Calculations on a defect pair of antisite As on the Ga sublattice and a substitutional Be impurity at the Ga site (As_Ga–Be_Ga) in cubic gallium(III) arsenide (charge -1, atom: Be with 4 As at 2.29 Å, part of the defect) with r²SCAN ΔSCF (remark: such values missed their lab check, which had only other elements; one k-point can split like atoms by about 0.3 eV; less sure, as charge may have moved towards the hole) yield a core-level Be 1s binding-energy shift (relative to Be on Ga's site at charge -1) of 0.02 eV.
Calculations on a defect pair of a substitutional Be impurity at the Ga site and a substitutional Ge impurity at the Ga site (Be_Ga–Ge_Ga) in wurtzite gallium(III) nitride (P6₃mc) (charge 0, atom: Be with 4 N at 1.79 to 1.93 Å, part of the defect) with r²SCAN ΔSCF (remark: such values missed their lab check, which had only other elements) yield a core-level Be 1s binding-energy shift (relative to Be on Ga's site at charge -1) of 0.52 eV.
Calculations on a defect pair of a substitutional F impurity at the O site and the Be vacancy (F_O–V_Be) in wurtzite beryllia (charge -1, atom: Be with 3 O at 1.60 to 1.63 Å and 1 F at 1.68 Å, 1.7 Å from the defect) with HSE06 ΔSCF on r²SCAN geometries (remark: such values missed their lab check, which had only other elements) yield a core-level Be 1s binding-energy shift (relative to the perfect crystal) of 0.28 eV.
Calculations on Be on Al's site next to interstitial H in zinc-blende AlAs (F-43m) (charge 0, atom: Be with 3 As at 2.23 Å, part of the defect) with HSE06 ΔSCF on r²SCAN geometries (remark: such values missed their lab check, which had only other elements; one k-point can split like atoms by about 0.3 eV) yield a core-level Be 1s binding-energy shift (relative to Be on Al's site at charge -1) of 0.81 eV.